{"formula": "H-precovered 4H-SiC(0001̄) surface with bilayer steps, bare only where the reaction needs open sites", "case": "reaction Cl* → Cl(g) (desorption of a radical) at a surface Si atom at a step's edge, neighbouring Si atom carrying H, lateral cell area 2.62 nm²", "xc": "ωB97M-V//r2SCAN+rVV10", "remark": "not checked against measurements", "desorption energy [eV]": 5.10}
{"formula": "H/GaN(0001̄), with the reaction site excluded from the H coverage", "case": "reaction CH3* → CH3(g) (desorption of a radical) at a surface N atom, H on 3 of every 4 surface atoms, including a neighbouring N, 1.05 nm² slab cell", "xc": "rev-vdW-DF2//r2SCAN+rVV10", "remark": "not checked against measurements", "desorption energy [eV]": 3.86}
{"formula": "otherwise adsorbate-free β2(2×4) GaAs(001)", "case": "reaction In(CH3)2* → InCH3* + CH3(g) (desorption of a radical) at a surface As atom at the trench's edge, A = 2.55 nm² per surface cell", "xc": "RPBE//r2SCAN+rVV10", "remark": "not checked against measurements; the surface rearranged as it relaxed", "desorption energy [eV]": 2.20}
{"formula": "H-covered diamond(001)-2×1", "case": "reaction H* → H(g) (desorption of a radical) at a surface C atom, A = 1.01 nm² per surface cell", "xc": "r2SCAN+rVV10", "remark": "not checked against measurements", "desorption energy [eV]": 4.58}
{"formula": "otherwise H-covered 4H-SiC(0001̄)", "case": "reaction CH3* → CH3(g) (desorption of a radical) at a surface C atom, neighbouring C atom carrying H, lateral cell area 0.98 nm²", "xc": "RPBE//r2SCAN+rVV10", "remark": "not checked against measurements", "desorption energy [eV]": 3.22}
{"formula": "H-terminated AlN(0001)-(2×2) with N adatoms", "case": "reaction H* → H(g) (desorption of a radical) at a surface N adatom, A = 1.00 nm² per surface cell", "xc": "r2SCAN+rVV10", "remark": "not checked against measurements", "desorption energy [eV]": 5.09}
{"formula": "otherwise clean mixed-dimer InP(001)-(2×4) surface", "case": "reaction C2H5* → C2H5(g) (desorption of a radical) at a surface In atom, with a bare neighbouring P atom, 2.77 nm² surface cell", "xc": "rev-vdW-DF2//r2SCAN+rVV10", "remark": "not checked against measurements", "desorption energy [eV]": 1.06}